{"compound": "Rb2Na3ReO6", "space_group": "C2/m, no. 12", "system": "Na on the Rb site", "method": "r²SCAN with HSE06 band edges", "zero-phonon transition energy for electron capture by the q = +1 defect [eV]": 2.31, "Franck–Condon shift for electron capture at charge +1 [eV]": 1.45, "average vibrational quantum for electron capture by a centre of charge +1 [meV]": 51, "lower-bound Huang-Rhys factor for capture of an electron by the defect with charge +1": 28.4, "classical electron capture barrier ΔE_b (initial charge +1) [eV]": 0.13, "peak photon energy emitted if electron capture by the +1 charge state is radiative [eV]": 0.86}